Simulation summary

With RPBE ΔSCF on r2SCAN+rVV10 geometries, we obtain for a surface W atom (bonded to 10 W, and to 2 O of the adsorbate; 0.1 Å above the adsorbate-free surface's top heavy atom) beside reacted O2 (split into 2 × O (on W)) on bare W(110) (coverage 0.88 per nm²) (remark: its lab check passed, but had no case like this; other products may be lower) a W 4f7/2 core-level binding energy relative to E<sub>F</sub> (calibrated against one experimental peak) of 31.61 eV and a tungsten 4f7/2 core-electron binding energy shift (ΔCEBE) from the same level in the substrate of 0.22 eV.